- layered hexagonal phase of AlN containing magnesium at 16.7% and silicon at 16.7% of the cation sites, constrained to stay flat, clamped to the wurtzite phase's (0001) plane at -2% biaxial strain, one quasi-random Al32Mg8Si8N48 cell: HSE06 on r2SCAN+rVV10 geometries (remark: not checked against measurements) highest filled level relative to the wurtzite film's (aligned at the anions) 0.51 eV, lowest empty level relative to the wurtzite film's (aligned at the anions) 0.40 eV
- GaAs, $\mathrm{Se_{As}}$–$\mathrm{V_{Ga}}$ center, charge 0, spin 1, about Cs symmetry: r2SCAN on HSE06 geometries (remark: the ground state is unsure) net spin on all the As atoms 1.70 electrons, net spin on all the Ga atoms 0.28 electrons, net spin on all the Se atoms 0.02 electrons
- low-cristobalite SiO$_{2}$ (101) facet terminated by single silanols at 4.9/nm², surface O atom (bonded to Si, and to Sb of the adsorbate; 0.4 Å below the adsorbate-free surface's top heavy atom) beside the adsorbed product of the step O-Sb(OEt)2* + Sb(SiMe3)3 → O-Sb(OEt)(Sb(SiMe3)2)* + SiMe3(OEt) (earlier: Sb(OEt)3 binds at O-H and loses OEt as EtOH), coverage 0.61 per nm²: r2SCAN on r2SCAN+rVV10 geometries (remark: the product may have lower forms) Bader charge of O (ground state) -1.48 e
- diamond-cubic Ge (Fd-3m), Cr on Ge's site, at the measured lattice, charge -1, spin 3/2, about C3v symmetry, nucleus: Cr with 4 Ge at 2.45 to 2.46 Å, part of the defect and with the most spin: PBEsol on HSE06 geometries (remark: transition-metal guests' couplings missed their lab check; may be spin-contaminated; sensitive to the k-mesh; the orbital term is left out, and may be large) isotropic ⁵³Cr hyperfine coupling a 9.21 MHz, axial ⁵³Cr hyperfine coupling b (A∥ = a + 2b) -2.34 MHz